compound; system; theory; remark; piezoelectric charge constant d33 [pm/V]; piezoelectric charge constant d31 [pm/V]; piezoelectric charge constant d32 [pm/V]; piezoelectric charge constant d15 [pm/V]; piezoelectric charge constant d24 [pm/V]; d33,f of a substrate-clamped film along the c axis [pm/V]
polar orthorhombic (Pca21) HfO2 with N on 3.12% of the anion sites and H on 3.12% of the anion sites; stress-free, Hf32O60N2H2 cell, single domain, axis 1 the long one and 3 along the polarization as counted from fluorite; HSE06 hybrid DFT; not checked against measurements; -0.9; -3.5; -1.6; -3.3; 5.1; -2.35
polar orthorhombic (Pca21) ZrO2 with Sr on 3.12% of the cation sites, compensating vacancies on 1.56% of the O sites and uncompensated vacancies on 1.56% of the O sites; stress-free, one quasi-random Zr31SrO62 cell, single domain, axis 1 the long one and 3 along the polarization as counted from fluorite; r2SCAN+rVV10; not checked against measurements; -3.3; -1.2; -3.6; -2.3; 8.3; -4.88
polar orthorhombic (Pca21) Hf0.5Zr0.5O2 with Y on 6.25% of the cation sites and W on 3.12% of the cation sites; stress-free, one quasi-random Zr15Hf14Y2WO64 cell, single domain, axis 1 the long one and 3 along the polarization as counted from fluorite; r2SCAN+rVV10; not checked against measurements; -2.5; -3.3; -2.4; -2.8; 7.7; -4.23